Computed values

Within r²SCAN on r²SCAN+rVV10 geometries, an N atom (bonded to 2 H, and to 2 Ru of the surface) of intact adsorbed NH2 on pristine RuAl (110) facet (coverage 1.00 per nm²) is found to have a ground-state QTAIM charge of N of -1.17 e, a Bader charge on core-ionised N, counting the hole's positive charge of -1.27 e and an increase in the adsorbate's Bader electron population with the core hole (an overestimate of the charge transfer) of 0.60. Within r²SCAN on r²SCAN+rVV10 geometries, an N atom (in a molecule with no bond to the surface; bonded to 2 C and Si; one of 2 alike) of intact adsorbed SiH(NMe2)3 on SiO₂(101) (α-cristobalite, single SiOH: 4.9 nm⁻²) (coverage 0.61 per nm²) is found to have a ground-state QTAIM charge of N of -1.57 e, a Bader charge on core-ionised N, counting the hole's positive charge of -1.34 e, an increase in the adsorbate's Bader electron population with the core hole (an overestimate of the charge transfer) of 0.06 and a spread of initial-state N 1s binding-energy shifts over like sites (maximum minus minimum) of 0.07 eV. A complex of interstitial H and a Ti substitutional on Si (Hᵢ–Ti_Si) in β-Si₃N₄ in P6₃/m, no. 176 (charge +1, atom: N with 1 H at 1.07 Å, 2 Si at 1.78 to 1.79 Å and 1 Ti at 2.00 Å, 1.1 Å from the defect) was studied in r2SCAN, where its N Bader charge q (ground state) equals -1.98 e and its change in N Bader charge relative to the perfect crystal equals 0.33 e. A complex of a P substitutional on Si and a F substitutional on O (PSi–FO) in sinoite (Si₂N₂O) (charge 0) was studied in r2SCAN, where its Bader charge of one N atom 1.7 Å from the defect center equals -2.21 e, its N Bader charge (mean of 2 atoms, 1.8 Å from defect centre) equals -2.21 e, its Bader charge of one Si atom 2.8 Å from the defect center equals 3.13 e, its Bader charge of one Si atom 2.9 Å from the defect center equals 3.13 e, its Bader charge of one Si atom 3.0 Å from the defect center equals 3.12 e and its Si Bader charge (mean of 2 atoms, 3.1 Å from defect centre) equals 3.12 e. Within r2SCAN, a Si substitutional on N (SiN) in AlN (charge -1, atom: N with 4 Al at 1.85 to 1.90 Å, 3.2 Å from the defect) is found to have a N Bader charge q (ground state) of -2.40 e and a change in N Bader charge relative to the perfect crystal of 0.00 e. Within r2SCAN, an extra N atom in amorphous Ta36Si14N50 (in one cell, at the most stable site, with nearby atoms Si 1.74, Si 1.79, Ta 2.16, Ta 2.18 Å away) (remark: a learned potential made the glass) is found to have a net Bader charge of the nitrogen atom of -2.11 e, an approximate partial molar volume of nitrogen (per atom) of 1.3 Å3 and a largest displacement magnitude among host atoms (on Si) of 0.37 angstrom. Within r2SCAN, a complex of interstitial H and a N substitutional on O (Hᵢ–N_O) in baddeleyite-type HfO₂ (charge 0, on the O site with 3 Hf at 2.04 to 2.14 Å, atom: N with 1 H at 1.03 Å, 3 Hf at 2.11 to 2.19 Å and 2 O at 2.58 to 2.63 Å, part of the defect) is found to have a N Bader charge q (ground state) of -1.54 e. Within r²SCAN on r²SCAN+rVV10 geometries, a surface N atom (bonded to H and Si, and to Hf of the adsorbate; level with the adsorbate-free surface's top heavy atom) beside the adsorbed product of the step N-H* + Hf(NEtMe)4 → N-Hf(NEtMe)3* + HNEtMe on Si(100)-(2×1) with one NH₂ and one H coadsorbed on each dimer in a non-alternating arrangement along the row (coverage 0.85 per nm²) (remark: the product may have lower forms) is found to have a ground-state QTAIM charge of N of -1.79 e and a Bader charge on core-ionised N, counting the hole's positive charge of -1.48 e. Within r²SCAN on r²SCAN+rVV10 geometries, an N atom (bonded to 2 C and Ta; one of 3 alike) of gaseous (tert-butylimido)tris(ethylmethylamido)tantalum (Ta(NtBu)(NEtMe)3) (isolated molecule) is found to have a ground-state QTAIM charge of N of -1.29 e, a Bader charge on core-ionised N, counting the hole's positive charge of -1.19 e and a spread of initial-state N 1s binding-energy shifts over like sites (maximum minus minimum) of 0.28 eV. Within r²SCAN on r²SCAN+rVV10 geometries, an N atom (bonded to 2 H and C, and to Ti of the surface) of intact adsorbed aniline on bare TiN(100) (coverage 0.86 per nm²) is found to have a ground-state QTAIM charge of N of -1.29 e, a Bader charge on core-ionised N, counting the hole's positive charge of -1.34 e and an increase in the adsorbate's Bader electron population with the core hole (an overestimate of the charge transfer) of 0.78. An N atom (in C2H6N; bonded to 2 C, and to Al of the surface) of the adsorbed product of the step SiMe2(NMe2)2 → SiMe2(NMe2)* + NMe2* on bare (0001) surface of α-Al₂O₃ (coverage 0.73 per nm²) was studied in r²SCAN on r²SCAN+rVV10 geometries (remark: the product may have lower forms), where its ground-state QTAIM charge of N equals -1.46 e, its Bader charge on core-ionised N, counting the hole's positive charge equals -1.29 e and its increase in the adsorbate's Bader electron population with the core hole (an overestimate of the charge transfer) equals 0.13. Within r²SCAN on r²SCAN+rVV10 geometries, an N atom (bonded to 2 C and Hf; N-C 1.45 Å, N-Hf 2.05 Å; one of 2 alike) of intact adsorbed Hf(NMe2)4 on ruthenium (0001) bearing a complete H adlayer in the fcc positions (coverage 0.99 per nm²) (remark: partly dissociated, with a bond stretched by over 18%; a bond of the surface opens; the hole is probably overscreened in this small cell; a charge-transfer final state, so the main line may lie higher) is found to have a Bader charge on core-ionised N, counting the hole's positive charge of -1.18 e and an increase in the adsorbate's Bader electron population with the core hole (an overestimate of the charge transfer) of 0.55.